HfO2 film on the Si(001) substrate, added N atom (bonded to 3 Si at 1.83 to 1.84 Å; 1.2 Å into the Si from the interface) at a Si dangling bond (backed by three Si) with N in place of the Si (charge 0; 1.2 Å into the Si from the interface) in a stack by r2SCAN ΔSCF on HSE06 geometries (remark: atoms' shifts narrowly missed their lab check; one small model of the interface) → core-level N 1s binding energy (from the valence band maximum of Si, calibrated to one measured line) 397.03 eV
clean, distorted cubic TaN(100) surface, surface N atom (bonded to 5 Ta, and to Mg of the adsorbate; 0.5 Å below the adsorbate-free surface's top heavy atom) beside intact adsorbed MgCp2, at a coverage of 0.65/nm² by PBEsol ΔSCF on r2SCAN+rVV10 geometries (remark: its lab check passed, but had no case like this; the thin slab distorts; the surface is metastable, as it has a lower form; partly dissociated, with a bond stretched by over 18%; the slab is probably too thin, so it may be 0.4 eV off) → core-level N 1s binding energy (from the Fermi level, calibrated to one measured line) 397.79 eV, core-level N 1s binding-energy shift (relative to the substrate's own line) -0.85 eV
orthorhombic Hf0.5Zr0.5O2 capacitor with TiN(111) electrodes and an excess of 5.6 oxygen atoms per nm², N atom (bonded to 6 Ti at 2.05 to 2.14 Å; 3.0 Å from the defect's centre; 1.1 Å into the electrode from the electrode's outer plane that the polarization points towards) at C on N's site (1.1 Å into the electrode from the electrode's outer plane that the polarization points towards) in a stack by PBEsol ΔSCF on r2SCAN geometries (remark: atoms' shifts narrowly missed their lab check; one small model of the interface; the oxide has a head-to-head domain wall) → core-level N 1s binding energy (from the Fermi level, calibrated to one measured line) 397.77 eV, core-level N 1s binding-energy shift (relative to the mean line inside the electrode without the defect) 0.53 eV, initial-state part of the N 1s shift (relative to the mean line inside the electrode without the defect) 0.39 eV, final-state (screening) part of the N 1s shift (relative to the mean line inside the electrode without the defect) 0.14 eV
clean AlN(10-10) surface, N atom (in C2H6N; bonded to 2 C, and to Al of the surface) of reacted HfCp(NMe2)3 (split into C9H17HfN2 (on Al and N) and C2H6N (on Al)), at a coverage of 0.59/nm² by r2SCAN ΔSCF on r2SCAN+rVV10 geometries (remark: its lab check passed, but had no case like this; other products may be lower) → core-level N 1s binding energy (from the vacuum level of the adsorbate-free surface, calibrated to one measured line) 402.27 eV, core-level N 1s binding-energy shift (relative to the substrate's own line) 1.16 eV, initial-state part of the N 1s shift (relative to the substrate's own line) 0.45 eV, final-state (screening) part of the N 1s shift (relative to the substrate's own line) 0.71 eV
hydroxyl-covered (0001) face of alpha-Al2O3 bearing 15.3 bridged OH groups per square nanometre, N atom (in NH; bonded to H, and to O of the surface; donating an H bond to O) of reacted atomic N (turned into NH (with H from the slab, on O)), at a coverage of 0.73/nm² by HSE06 ΔSCF on r2SCAN+rVV10 geometries (remark: its lab check passed, but had no case like this; other products may be lower; less sure, as electrons probably drifted into a level that the hole pulls down; about the mean of a spin-split line) → core-level N 1s binding energy (from the vacuum level of the adsorbate-free surface, calibrated to one measured line) 403.95 eV
bare wurtzite ZnO(10-10), N atom (in C6H14N; bonded to 2 C, and to 2 Zn of the surface) of the adsorbed product of the step SiH3* → SiH2* + H* (earlier: SiH3(NiPr2) dissociates at its bond to NiPr2), coverage 0.75 per nm² by HSE06 ΔSCF on r2SCAN+rVV10 geometries (remark: its lab check passed, but had no case like this; the product may have lower forms) → core-level N 1s binding energy (from the vacuum level of the adsorbate-free surface, calibrated to one measured line) 402.58 eV
α-cristobalite SiO2(101) with 4.9 single silanols per nm², N atom (in a molecule with no bond to the surface; bonded to 2 C and Mo; one of 4 alike) of intact adsorbed Mo(NMe2)4, coverage 0.61 per nm² by PBEsol ΔSCF on r2SCAN+rVV10 geometries (remark: its lab check passed, but had no case like this) → core-level N 1s binding energy (from the vacuum level of the adsorbate-free surface, calibrated to one measured line) 403.31 eV
bare (-111) surface of monoclinic HfO2, N atom (bonded to 2 C and Ta, and to Hf of the surface; one of 2 alike) of intact adsorbed Ta(NMe2)5, at a coverage of 0.76/nm² by PBEsol ΔSCF on r2SCAN+rVV10 geometries (remark: its lab check passed, but had no case like this; partly dissociated, with a bond stretched by over 18%) → core-level N 1s binding energy (from the vacuum level of the adsorbate-free surface, calibrated to one measured line) 402.98 eV
bare β-Si3N4(0001), N atom (bonded to 2 H and N, and to Si of the surface; donating 2 H bonds to N) of intact adsorbed N2H4, coverage 0.67 per nm² by r2SCAN ΔSCF on r2SCAN+rVV10 geometries (remark: its lab check passed, but had no case like this; the surface is metastable, as it has a lower form) → core-level N 1s binding energy (from the vacuum level of the adsorbate-free surface, calibrated to one measured line) 406.84 eV, core-level N 1s binding-energy shift (relative to the substrate's own line) 4.20 eV, initial-state part of the N 1s shift (relative to the substrate's own line) 3.33 eV, final-state (screening) part of the N 1s shift (relative to the substrate's own line) 0.87 eV
TiN(111), with a full layer of O in the places of the next N, and H on one O in three, N atom (in C11H24HfN3, which has no bond to the surface; bonded to H, 2 C and Hf; donating 2 H bonds to O) of reacted HfCp(NMe2)3 (turned into C11H24HfN3 (with H from the slab, with no bond to the surface)), coverage 0.62 per nm² by RPBE ΔSCF on r2SCAN+rVV10 geometries (remark: its lab check passed, but had no case like this; an idealized termination; other products may be lower; the hole is probably overscreened in this small cell; a charge-transfer final state, so the main line may lie higher) → core-level N 1s binding energy (from the Fermi level, calibrated to one measured line) 401.49 eV, core-level N 1s binding-energy shift (relative to the substrate's own line) 4.28 eV
bare TiO2 anatase (101) surface, N atom (in C4H12HfN2; bonded to 2 C and Hf, and to Ti of the surface) of the adsorbed product of the step Hf(NMe2)3* → Hf(NMe2)2* + NMe2* (earlier: Hf(NMe2)4 dissociates at its bond to NMe2), at a coverage of 0.86/nm² by HSE06 ΔSCF on r2SCAN+rVV10 geometries (remark: its lab check passed, but had no case like this; the product may have lower forms) → core-level N 1s binding energy (from the vacuum level of the adsorbate-free surface, calibrated to one measured line) 403.42 eV
pristine tungsten (110) substrate, N atom (bonded to N, and to 3 W of the surface) of intact adsorbed N2O, at a coverage of 0.88/nm² by RPBE ΔSCF on r2SCAN+rVV10 geometries (remark: its lab check passed, but had no case like this; at best metastable, as a reacted form is lower) → core-level N 1s binding energy (from the Fermi level, calibrated to one measured line) 397.91 eV
pristine palladium (111) substrate, N atom (in NH2; bonded to 2 H, and to 2 Pd of the surface; one of 2 alike) of the adsorbed product of the step N2H4 → NH2* + NH2* (N2H4 dissociates at its N-N bond), at a coverage of 0.95/nm² by RPBE ΔSCF on r2SCAN+rVV10 geometries (remark: the product may have lower forms) → core-level N 1s binding energy (from the Fermi level, calibrated to one measured line) 397.84 eV
pristine rhodium (111) substrate, N atom (bonded to 2 C and Al, and to Rh of the surface; one of 3 alike) of intact adsorbed Al(NMe2)3, at a coverage of 1.01/nm² by PBEsol ΔSCF on r2SCAN+rVV10 geometries (remark: its lab check passed, but had no case like this) → core-level N 1s binding energy (from the Fermi level, calibrated to one measured line) 398.73 eV
HfO2/SiO2/Si0.75Ge0.25(001) (channel strained to Si), added N atom (bonded to 2 H at 1.00 to 1.01 Å and 1 Si at 1.70 Å; 0.3 Å into the amorphous SiO2 from the Si0.75Ge0.25/SiO2 interface at the channel's upper face) at a Si dangling bond (backed by one Ge, one O and one Si) with added NH2 (charge 0; 0.3 Å into the amorphous SiO2 from the Si0.75Ge0.25/SiO2 interface at the channel's upper face) in a stack by PBEsol ΔSCF on HSE06 geometries (remark: atoms' shifts narrowly missed their lab check; one small model of the interface; the alloy is an ordered stand-in) → core-level N 1s binding energy (from the valence band maximum of Si0.75Ge0.25, calibrated to one measured line) 398.10 eV
bare (111) surface of cubic bixbyite In2O3, N atom (bonded to 2 C and Hf; one of 2 alike) of intact adsorbed Hf(NEtMe)4, at a coverage of 0.56/nm² by HSE06 ΔSCF on r2SCAN+rVV10 geometries (remark: its lab check passed, but had no case like this) → core-level N 1s binding energy (from the vacuum level of the adsorbate-free surface, calibrated to one measured line) 402.71 eV
pristine molybdenum (110) substrate, N atom (bonded to 2 C and Hf; one of 2 alike) of intact adsorbed HfCp(NMe2)3, at a coverage of 0.89/nm² by PBEsol ΔSCF on r2SCAN+rVV10 geometries (remark: its lab check passed, but had no case like this; partly dissociated, with a bond stretched by over 18%) → core-level N 1s binding energy (from the Fermi level, calibrated to one measured line) 398.05 eV
hydroxylated m-ZrO2(-111) at a bridging OH coverage of 4.5 nm⁻², N atom (bonded to 2 C, and to Zr of the surface) of intact adsorbed imidazole, at a coverage of 0.75/nm² by PBEsol ΔSCF on r2SCAN+rVV10 geometries (remark: its lab check passed, but had no case like this) → core-level N 1s binding energy (from the vacuum level of the adsorbate-free surface, calibrated to one measured line) 404.42 eV
(2×1)-reconstructed Si(100) surface with one Si–OH and one Si–H per dimer, all Si–OH on the same side of the row, N atom (in C6H19AlN3; bonded to H, 2 C and Al) of reacted Al(NMe2)3 (turned into C6H19AlN3 (with H from the slab, on O)), at a coverage of 0.85/nm² by r2SCAN ΔSCF on r2SCAN+rVV10 geometries (remark: its lab check passed, but had no case like this; the surface is metastable, as it has a lower form; other products may be lower) → core-level N 1s binding energy (from the vacuum level of the adsorbate-free surface, calibrated to one measured line) 405.81 eV
pristine iridium (111) substrate, N atom (bonded to 2 H and C, and to Ir of the surface) of intact adsorbed tBuNH2, at a coverage of 0.98/nm² by PBEsol ΔSCF on r2SCAN+rVV10 geometries (remark: its lab check passed, but had no case like this) → core-level N 1s binding energy (from the Fermi level, calibrated to one measured line) 399.54 eV
bare 4H-SiC(11-20), N atom (bonded to 2 H and C, and to Si of the surface) of intact adsorbed aniline, coverage 0.93 per nm² by HSE06 ΔSCF on r2SCAN+rVV10 geometries → core-level N 1s binding energy (from the vacuum level of the adsorbate-free surface, calibrated to one measured line) 405.79 eV
a-InGaZnO4 (6.9 OH/nm²), N atom (in C4H12N2Zr; bonded to 2 C and Zr, and to Ga of the surface) of the adsorbed product of the step O-H* + O-Zr(NMe2)3* → (O)2Zr(NMe2)2* + HNMe2 (earlier: Zr(NMe2)4 binds at O-H and loses NMe2 as HNMe2), at a coverage of 0.86/nm² by r2SCAN ΔSCF on r2SCAN+rVV10 geometries (remark: its lab check passed, but had no case like this; one small patch, and a learned potential made the glass; the surface is metastable, as it has a lower form; the product may have lower forms) → core-level N 1s binding energy (from the vacuum level of the adsorbate-free surface, calibrated to one measured line) 403.15 eV